- (-111) facet of HfF₄, reaction HfH2* + 2 F* → Hf vacancy + HfH2F2(g) at a top Hf atom (originally bonded to 6 F), 1.78 nm² surface cell: RPBE//r²SCAN+rVV10 (remark: not checked against measurements) desorption energy of the etch product 1.61 eV
- Ru(CO)₄(ads) on O-precovered Ru(0001) with an O areal density of 5.9 × 10^14 cm⁻², surface cell area 1.02 nm²: optB88-vdW//rev-vdW-DF2 (remark: the same calculation in rev-vdW-DF2 missed its lab check on clean surfaces) adsorption energy (negative if bound) -2.95 eV
- Al/Mo co-substituted rutile TiO₂ (2 Al and 1 Mo per 16 f.u., each replacing one Ti), lowest-total-energy arrangement found, relaxed lattice and positions, Fmm2, b ≥ a in ideal rutile axes: LDA (remark: the same calculation in PBEsol on the r2SCAN+rVV10 structure missed its lab check) optical permittivity along a 6.88, optical permittivity along b 6.88, optical permittivity along c 8.17
- one additional C atom incorporated in an amorphous Ti₄₂C₁₇N₄₁ matrix, in one cell, at the highest saddle of the easiest endless path, with nearby atoms C 1.36, Ti 2.00, Ti 2.01, Ti 2.22 Å away: r2SCAN (remark: a learned potential made the glass) Bader charge of C -0.64 e, rough partial volume of C 11.3 Å³, largest displacement of a host atom (one of C) 0.46 Å
- rutile TiO₂ [P4₂/mnm], Fe_Ti, μ_tot(q = +2) = 4 μB, μ_tot(q = +1) = 3 μB: HISS (remark: one charge is never the lowest (negative U); the spin is unsure; a lower electronic state was found; the carrier changes its orbital on the way; depends on the cell's size; from an extrapolated curve; such barriers missed their lab check, and real ones can be far lower) classical capture barrier from the configuration-coordinate curves (electron capture at charge +2) 1.34 eV
- amorphous InGaZnO₄ quenched at 3 K/ps, O atom (neighbours Ga at 1.84 Å (which has 3 O), Ga at 1.85 Å (5 O), In at 2.24 Å (6 O); 3.25 Å from the defect) at an O vacancy holding one H (charge -1; as H on metal; the missing O was bonded to 2 Ga and 2 Zn; nearest metals Ga at 1.6 Å, Zn at 1.7 Å, Zn at 2.0 Å, Ga at 2.5 Å and Zn at 3.4 Å): r2SCAN (remark: not checked against measurements; a learned potential made the glass; it may ionize in a larger cell; metals trap two of the electrons, and in HSE06 such forms are almost never as stable as charge +1; without the cell's charged background, about 0.2 eV higher per unit of positive charge; with the core hole its sign may differ) initial-state O 1s binding-energy shift (relative to its element's mean in the defect-free film) -0.69 eV, initial-state O 1s binding-energy shift (relative to the same atom without the defect) -0.36 eV
- am-In₂O₃, H atom (neighbours In at 1.75 Å (which has 3 O), In at 2.23 Å (6 O); nearest O at 2.38 and 2.46 Å) at interstitial H (charge -1; as H on metal; nearest metals In at 1.7 Å, In at 2.2 Å, In at 2.6 Å, In at 2.8 Å and In at 2.9 Å): r2SCAN (remark: such values missed their lab check, which had only other elements; a learned potential made the glass; usually not the lowest form at this charge) quadrupole coupling C_Q of ²H 0.063 MHz, field-gradient asymmetry η 0.11
- HCOOH* → HCOO* + H* on acac-precovered Mo(321) (1.8 acac/nm²), 1.67 nm² cell, acac: acetylacetonate: r²SCAN+rVV10//rev-vdW-DF2 (remark: the same calculation in rev-vdW-DF2 missed its lab check on clean surfaces' barriers; the layer has a lower arrangement that the search missed; the clean surface's cell may differ in width) energy of the transition state less that on the clean surface, both relative to the gas -0.15 eV
- GaAs, Mg_Ga–Te_As, charge 0, atom: Te with 3 Ga at 2.65 Å and 1 Mg at 2.75 Å, part of the defect: HSE06 ΔSCF on r²SCAN geometries (remark: such values missed their lab check, which had only other elements; one k-point can split like atoms by about 0.3 eV) core-level Te 3d binding-energy shift (relative to Te on As's site at charge +1) -0.48 eV
- gas-phase reaction [InCl2(OAc)]2 → 2 InCl2(OAc): a collision-limit estimate on ωB97M-V//PBE0-D3(BJ) (remark: not checked against measurements) log10 of an upper bound on the high-pressure rate constant in s⁻¹ (200 °C) 6.8, log10 of an upper bound on the high-pressure rate constant in s⁻¹ (300 °C) 8.9, log10 of an upper bound on the high-pressure rate constant in s⁻¹ (400 °C) 10.3
- attack of HF(aq) that breaks the Si–N bond of Si(OH)₃-NH₂ (a cluster representing silicon nitride), associative path, 1 extra explicit water, 1 M etchant: ωB97M-V/SMD//B3LYP-D4 (remark: this method missed its lab check; another of the molecules may react from a side branch more easily; ωB97M-V's Si-N barriers are far below those from measured etch rates) Gibbs energy barrier at 25 °C (largest rise from the reactants or any minimum reached first) 31.1 kJ/mol, log10 of the Eyring rate per bond in s⁻¹ (25 °C, 1 mol/L of etchant) 7.3, log10 of the second-order Eyring rate constant per bond in L mol⁻¹ s⁻¹ (25 °C, dilute limit) 7.3
- Ir(111) with no preadsorbed species, band of the C-C stretch of CH3 bonded to C (2 modes per cell) at the reacting site after the step ZnEt2 → ZnEt* + Et*, cell area 1.0 nm²: rev-vdW-DF2 (remark: such values missed their lab check in r2SCAN+rVV10; the product may have lower forms) harmonic wavenumber (intensity-weighted mean) 986 cm-1